DFT results

Within HSE06, the (010) surface of Sc2WBiO8 (space group Cmmm) (6.9 Å film) is found to have a calculated E_gap of 0.00 eV.
Within PBEsol, a CsCuF3(100) slab (space group I4/mcm) (9.7 Å thin film) is found to have a vacuum work function of 5.80 eV.
A neutral vacant oxygen site (Va_O) (next to 2 Mn and 2 Nb) in Nb6Mn3O11 (space group P-3m1) (40 atoms per supercell) was studied in r2SCAN (remark: not the ground state), where its mean radial shift ⟨Δr⟩ of the defect's first neighbours (negative if inward) equals -0.100 Å and its maximum host-atom displacement equals 0.254 Å.
V3Zn3Al (space group P63/m) was studied in r2SCAN, where its lattice parameter a equals 7.117 Å, its c lattice constant equals 4.382 Å, its density ρ equals 6.495 g/cm^3, its mean NN distance equals 2.647 Å and its minimum interatomic distance equals 2.610 Å.
a MgTiN2(11-20) slab (space group R-3m) (4.5 Å thin film) was studied in r2SCAN, where its CBM depth below vacuum equals 3.71 eV.
Within PBEsol, substitutional titanium on the scandium site (Ti_Sc) in scandium aluminate perovskite (space group Pnma) (substituted fraction x = 1/8) is found to have a substitution energy E_sub of 2.53 eV.
Within PBEsol, a neutral vacant aluminum site (Va_Al) (3-fold site) in Ba5Al5Si (space group P-6m2) (44 atoms per supercell, pure elements as reference) is found to have a formation enthalpy of 1.09 eV.
Within r2SCAN, Sn3PbSe2Te2 (space group Imm2) is found to have a formation energy of -0.38 eV atom⁻¹.
Within PBEsol, HfZrSe4 (space group Pc) is found to have an orientationally averaged effective hole mass (harmonic average) of 0.261 m0 and a mixing energy relative to ZrSe2 and HfSe2 in the Pca21 structure of 0.093 meV/atom.
Within PBEsol, substitutional antimony on the iron site (Sb_Fe) (next to 8 Fe) in Fe11Si5 (space group Pm-3m) (substituted fraction x = 1/22) is found to have a lattice parameter a of 5.548 Å, a mean dopant-site bond length (CN = 8) of 2.449 Å and a relative change in mean atomic volume of 2.515 %.
Within r2SCAN, a Pd7InGe2(100) slab (space group I4/mmm) (8.0 Å thin film) (remark: doubtful) is found to have a DOS within ~0.2 eV of EF of 0.303 states/eV per atom.
Within HSE06, the (10-10) surface of YNi2Ge (space group P63/mmc) (7.0 Å film) is found to have a calculated E_gap of 0.00 eV.
Within HSE06+D3(BJ), substitutional iodine on the selenium site (I_Se) (site 1 of 3) in ZrSn4S7Se3 (space group P3m1) (substituted fraction x = 1/9) is found to have a calculated energy gap between occupied and unoccupied states of 0.000 eV.
LaGa3 (space group C2/m) was studied in PBEsol, where its DOS within ~0.4 eV of EF equals 0.286 states/eV per atom.
The (0001) face of Pt (platinum) (space group P6_3/mmc) (11.5 Å thin film) was studied in r2SCAN, where its mean NN distance equals 2.756 Å, its film thickness t from the outermost nuclear positions equals 9.315 Å and its minimum interatomic distance equals 2.756 Å.
The (010) surface of TaCo6Al5 (space group Cmmm) (12.2 Å film) was studied in EAM (force field), where its surface formation energy equals 1.08 J/m².
Substitutional platinum on the nickel site (Pt_Ni) in NiAlS2 (space group I-42d) (25% Pt substitution) was studied in LAK, where its net spin magnetisation per cell equals 4 μB.
Within r2SCAN, BeCdSSe (space group P3m1) is found to have an orientationally averaged effective hole mass (harmonic average) of 0.446 m0.
Within DD-r2SCANH, SiO2 (silica) (space group Im-3m) is found to have a calculated largest gap near EF of 10.95 eV and a calculated energy gap between occupied and unoccupied states of 10.95 eV. In the lab, SiO2 (amorphous, fused silica) shows a band gap of 9.0 eV (298 K).
Substitutional phosphorus on the oxygen site (P_O) (site 2 of 3) in CaSeO3 (calcium selenite) (space group P2_1/c) (substituted fraction x = 1/24) was studied in vdW-DF-C09 (remark: doubtful: it includes the strain energy of another functional's geometry), where its substitution energy E_sub equals 5.60 eV.
a TaSe4(110) slab (space group P4/mcc) (16.7 Å thin film) was studied in GAM, where its DOS within ~0.2 eV of EF equals 0.285 states/eV per atom.
Substitutional iridium on the selenium site (Ir_Se) (site 1 of 2) in gamma-indium monoselenide (7.14% Ir substitution) was studied in HSE06+D3(BJ), where its calculated largest gap near EF equals 1.239 eV and its calculated energy gap between occupied and unoccupied states equals 0.000 eV. Measurements on undoped InSe (γ, R3m) find a band gap of 1.25 eV (single crystal, 298 K, PL peak energy, exfoliated multilayer flake about 20 nm thick, photoluminescence).
Within PBEsol, a Ca2Pd3Sb(10-10) slab (space group P6_3/mmc) (9.7 Å thin film) (remark: doubtful) is found to have a DOS within ~0.2 eV of EF of 0.529 states/eV per atom.
Within HSE06, Ti5Ru4Rh (space group P4/mmm) (remark: doubtful: it includes the strain energy of another functional's geometry) is found to have a formation energy of -0.99 eV atom⁻¹.